Within r2SCAN ΔSCF, a Ga atom (neighbours O at 1.81, 1.82 and 1.88 Å; H at 1.60 Å; nearest metal Ga at 3.14 Å; 1.6 Å from the defect) at interstitial H (charge -1; as H on metal; nearest metals Ga at 1.6 Å, Zn at 1.7 Å, Zn at 2.7 Å, Ga at 2.7 Å and Ga at 3.2 Å) in amorphous Ga-Zn oxide (Ga:Zn = 1:1) (remark: not checked against measurements; a learned potential made the glass; usually not the lowest form at this charge; includes a lasting rearrangement of the glass; without the cell's charged background, about 0.2 eV higher per unit of positive charge) is found to have a Ga 2p binding energy relative to the average for gallium in the defect-free film of 0.18 eV.
A complex of In substituting for Hf and N substituting for O in monoclinic hafnia (charge -1, spin 1/2, on the O site with 3 Hf at a mean 2.08 Å, about C1 symmetry, nucleus: O with 4 Hf at 2.14 to 2.26 Å, 2.99 Å from the atom with the most spin) was studied in DFT-HSE06 (remark: this charge is never the stable one), where its isotropic hyperfine parameter a for ¹⁷O equals -4.82 MHz, its axial component of the ¹⁷O hyperfine tensor, (A∥ − A_iso)/2 equals -2.24 MHz, its atomic spin population (Voronoi partitioning) equals 0.014 electrons, its s-orbital spin population in the atom's PAW sphere equals 0.001 electrons and its p-projected spin magnetization within the atom's PAW sphere equals 0.010 electrons.